| crystal | symmetry | system | theory | average outward breathing displacement of the defect's nearest neighbours [angstrom] | greatest distance moved by any host atom [angstrom] |
|---|---|---|---|---|---|
| Cu3TeS3Cl | R3m | neutral copper monovacancy, 32-atom simulation cell | DFT (r2SCAN) | 0.022 | 0.111 |
| titanium cobalt germanide Ti4Co7Ge6 | Im-3m | neutral titanium monovacancy, 34-atom simulation cell | DFT (PBEsol) | -0.043 | 0.131 |
| ordered SnS1.5Se0.5 | P3m1 | neutral selenium monovacancy, 24-atom simulation cell | PBE+D3(BJ) | -0.001 | 0.621 |
| zinc-blende InAs | F-43m | neutral As-on-In antisite, 32-atom cell | DFT (LDA) | -0.015 | 0.015 |
| TaW6Mo | P2/m | neutral Mo-on-Ta antisite, 32-atom cell | DFT (PBEsol) | -0.018 | 0.023 |
| MgZn2O3 | P3m1 | neutral O vacancy (site 2 of 6), 36-atom cell | DFT (PBEsol) | -0.227 | 0.318 |
| magnesium germanium phosphide | I-42d | neutral phosphorus monovacancy, 32-atom simulation cell | DFT (PBE) | -0.048 | 0.238 |
| hafnium zirconium niobium nitride HfZr3NbN5 | Cm | neutral zirconium monovacancy (site 3 of 3), 30-atom simulation cell | DFT (PBEsol) | 0.068 | 0.132 |
| ordered Sc0.6Al0.4N | R-3m | neutral aluminum monovacancy, 40-atom simulation cell | DFT (PBEsol) | 0.115 | 0.118 |
| zirconium vanadium carbide ZrVC2 | P4/mmm | neutral carbon monovacancy (next to 2 V and 4 Zr), +1.5% biaxial strain in the (001) plane, 32-atom supercell | DFT (PBEsol) | 0.081 | 0.182 |
| ordered In0.5Ga0.25Al0.25N | Pm | neutral indium on the gallium site, 32-atom simulation cell | DFT (PBEsol) | 0.164 | 0.172 |
| ordered Hf0.25Zr0.5Ti0.25O2 | Pm | neutral zirconium monovacancy (site 1 of 2), 24-atom simulation cell | DFT (PBEsol) | 0.227 | 1.371 |
| palmierite-type Sr3P2O8 | - | neutral strontium monovacancy (10-fold site), 52-atom simulation cell | DFT (PBE) | 0.113 | 0.387 |
| Li-Au-Ga compound Li2AuGa | F-43m | neutral gold on the lithium site (next to 4 Ga and 4 Li), 32-atom simulation cell | DFT (PBEsol) | -0.012 | 0.053 |
| cadmium aluminum tin oxide Cd3Al2SnO8 | Cm | neutral cadmium monovacancy (site 2 of 3), 28-atom simulation cell | DFT (PBEsol) | 0.076 | 0.112 |
| InGaSb2 | P-4m2 | neutral Sb vacancy (next to 2 Ga and 2 In), 24-atom cell | DFT (PBE) | -0.026 | 1.007 |